According to LAK on r2SCAN geometries, an O atom (neighbours Ga at 1.89 Å (which has 4 O), Ga at 2.00 Å (3 O), In at 2.16 Å (5 O); 2.86 Å from the defect) at an O vacancy (charge 0; the missing O was bonded to 1 Ga and 2 Zn; nearest metals Ga at 1.4 Å, Zn at 1.6 Å, Zn at 2.4 Å, Zn at 3.2 Å and In at 3.5 Å) in reduced-density amorphous InGaZnO₄ (ρ = 5.24 g cm⁻³) (remark: such values missed their lab check; a learned potential made the glass; the sign means little, as η is near 1) has a C_Q(¹⁷O) of 5.73 MHz and a quadrupolar asymmetry parameter η_Q of 0.93.
According to PBE0-D3(BJ), the gas-phase reaction TaBr5 + H2 → TaHBr4 + HBr (remark: not checked against measurements; the saddle lies below the separated products) has a one-step activation enthalpy at 298 K relative to the separated reactants of 96.8 kJ mol⁻¹ and a ΔS_act at 298 K, 1 bar (one step, reactants at infinite separation) of -115 J/(mol K).
According to rev-vdW-DF2, Ru substituting for one Si atom at a depth of 4.4 Å in Co/Si-terminated CoSi(100) has a height of Ru relative to the top atomic plane of the clean surface of -4.31 Å, a displacement Δr of Ru from its nominal lattice site of 0.15 Å, a nearest Ru–Co separation of 2.48 Å, a nearest Ru–Si separation of 2.57 Å, a Bader net atomic charge Q(Ru) of -0.25 e and a Δr_max (host atoms) of 0.32 Å.
At the r2SCAN+rVV10 level, a surface O atom (bonded to Si, and to Mo of the adsorbate; 0.5 Å below the adsorbate-free surface's top heavy atom) beside the adsorbed product of the step O-Mo(NtBu)2(NMe2)* + H2O → O-Mo(NtBu)2(OH)* + HNMe2 (earlier: Mo(NtBu)2(NMe2)2 binds at O-H and loses NMe2 as HNMe2) on (101) face of alpha-cristobalite SiO₂ carrying 4.9 hydroxyls per square nanometre as single silanols (coverage 0.61 per nm²) (remark: the product may have lower forms) shows an internuclear distance of the oxygen-silicon bond of 1.61 Å and an O(surface)-Mo(adsorbate) bond distance of 1.91 Å.
At the transition-state theory on optB88-vdW//r2SCAN+rVV10 level, the reaction Si-H* + SiMe3(NMe2) → Si-SiMe3* + HNMe2 (SiMe3(NMe2) = (dimethylamino)trimethylsilane) on β-phase Si₃N₄ (0001) facet with areal densities [Si-H] = 6.0 nm⁻² and [NH] = 6.0 nm⁻² (1.50 nm² cell, gas at 10 Pa) (remark: r2SCAN+rVV10 missed its lab check on sticking probabilities; with estimated vibrations) shows a log10 of the forward rate constant from the adsorbed state (s⁻¹) at 250 °C of -14.3.
According to DFT-r2SCAN, P42/nmc-phase HfO₂ whose cation sites are 18.8% Al and whose O sites are 4.69% vacant, the vacancies compensating the dopant (stress-free, one quasi-random Hf26Al6O61 cell) (remark: not checked against measurements; the tetragonal cell is distorted, and is tetragonal only on average) has a ⟨ε_∞⟩ of 4.36.
At the r2SCAN-D4/SMD//B3LYP-D4 with no outer waters level, the aqueous conversion of [In(C7H6N2)(H2O)5]³⁺ (octahedral, singlet, ligand bound by 1 ring N, protonated at ring N) to [In(C7H6N2)(H2O)6]³⁺ (pentagonal bipyramidal, singlet, ligand bound by 1 ring N, protonated at ring N) (balanced by liquid water; ligand, in any protonation state: benzimidazole) (remark: not checked against measurements) shows a Gibbs energy change under standard-state conditions at 25 °C of 18.2 kJ mol⁻¹.
According to r2SCAN+rVV10, one Ga atom on substrate-free monolayer 1H-WS₂ with a W-centred vacancy complex that includes all six S neighbours, three from each face (remark: this method missed its lab check; the empty opening is metastable) has a binding energy at the most stable site, relative to the free atom (positive = bound) of 6.54 eV, a formation energy at the most stable site, referenced to bulk Ga of -3.51 eV and an energy at the most stable site relative to an adatom on the pristine sheet of -5.58 eV.